First-principles data

Q: What does PBEsol give for rhombohedral MgZn6O7 (R3m) (+3% equibiaxial strain in (0001))?
A: The harmonic average of the effective mass of holes over crystal directions is 0.485 m_0, the strain energy is 15.76 meV/atom and the average in-plane stress (tensile positive) is 7.141 GPa.

Task: estimate the revPBE result for a 2D sheet of tin diselenide (SnSe2) (+2.4% in-plane biaxial strain).
Answer: IP 6.2 eV

Task: estimate the PBE result for monoclinic HfSSe (P21/m) ([001] axis strained by +1.6%, remaining dimensions unchanged).
Answer: calculated E_g 0.6 eV

Task: estimate the LDA result for a 2D sheet of TaWMo2Se8.
Answer: work function Φ 5.6 eV

Task: estimate the PBE+D3(BJ) result for Ga2AlN3 (P3m1).
Answer: mean atomic volume 11 Å3/atom

Q: What does PET-MAD-S 1.6 (machine-learned potential) give for tetragonal Ta3Zr2C5 (I4/mmm)?
A: The lowest optical-branch frequency at the BZ center (negative for an imaginary mode) is 77.12 cm^-1.

Task: estimate the RPBE result for orthorhombic CdHg2S3 (Imm2).
Answer: lowest optical-branch frequency at the BZ center (negative for an imaginary mode) 30.14 cm^-1

Q: What does GFN1-xTB (tight binding) give for a 2D sheet of Ti3SSe5?
A: The N(E) within ~0.2 eV of E_F is 0.479 states/eV per atom.

Q: What does PET-OMat-S (machine-learned potential) give for tetragonal SrHfO3 (I4/mcm) (+4.5% biaxial strain in the (001) plane)?
A: The mean atomic volume is 15 Å3/atom.

Q: What does r2SCAN give for a 2D sheet of Pb2SSe (remark: doubtful)?
A: The IP is 4.4 eV.

Task: estimate the HSE06 result for wurtzite SiGe.
Answer: calculated E_g^dir 1.117 eV

Task: estimate the PBEsol result for hexagonal Co6Ge2Si (P-6).
Answer: N(E) within ~0.2 eV of E_F 1.332 states/eV per atom, near-E_F spin polarization -64.68 % and maximum local spin moment 0.999 μ_B